{"compound": "(100) surface of β-ZrF₄", "system": "top Zr atom (originally bonded to 6 F) carrying 1 en (en = ethylenediamine), 1.54 nm² supercell", "method": "r2SCAN+rVV10", "net Bader charge on the Zr atom [e]": 2.82, "summed ligand Bader charge [e]": 0.29, "displacement of the Zr atom toward the vacuum [angstrom]": 0.10, "shortest zirconium–surface bond length [angstrom]": 2.12, "number of surface bonds retained by the Zr atom": 5}